Simulation summary

## W6Si3C2N [P2]
LDA results
remark: doubtful: it includes the strain energy of another functional's geometry
ΔH_mix relative to W2SiN (Pmm2) and W2SiC (Pmm2): -11.08 meV atom⁻¹